Simulation summary

Formula, Space group, System, Method, Remark, me* [m₀]
BST50, Fm-3m, -, GGA-PBE, -, 0.59
corundum-type chromia, -, +2% biaxial strain parallel to (10-10), r²SCAN, doubtful, 2.36